DFT results

Calculations on a Zn atom (bonded to 3 O at 1.91 to 1.97 Å and 1 F at 2.07 Å; bonded to the added F; 1.5 Å into the amorphous InGaZn4O7 from the interface) at an O vacancy with added F (charge +1; 0.3 Å into the amorphous Al2O3 from the interface) in a stack of a-Al2O3/a-InGaZn4O7 stack with HSE06 (remark: one small model of the interface) yield a zinc partial atomic charge (IAO scheme, ground state) of 1.50 e.